Computed values

At the HSE06@PBE level, InAlO3 (space group R32) (+2% biaxial strain in the (10-10) plane, other dimensions held) shows a calculated band gap of 3.91 eV.

According to HSE06@PBE, cadmium tin diphosphide chalcopyrite has a calculated band gap of 1.05 eV. Experimentally, it has a band gap of 1.17 eV (chalcopyrite, direct, lowest interband transition A).

According to optB88-vdW, In3GaSe3S (space group P3m1) (+6.75% shear strain between [1-100] and [0001]) has a calculated band gap of 0.48 eV.

At the revPBE level, InBN₂ (space group R3m) (2 GPa) shows a calculated band gap of 0.87 eV.

At the HSE06@PBE level, a sheet of Al4Te2SeS shows a calculated band gap of 2.05 eV.

According to HSE06, BaPbPI (space group Pmm2) has a calculated band gap of 0.47 eV.

At the GW (G0W0 from PBE) level, NaLiClBr (space group R3m) (-0.75% axial strain in the [0001] direction) shows a calculated band gap of 7.04 eV.

According to BLYP, AlB₃N₂P₂ (space group R3m) (fixed AlB₃N₂As₂ cell) has a calculated band gap of 0.86 eV.